Calculated properties

r²SCAN gives MoRe₂PtC₂ [P-6m2] a volume of 12 Å³/atom.

HSE06+D3 predicts that RbNaLiCuTe₂ [P-4m2] has a volume of 25 Å³/atom.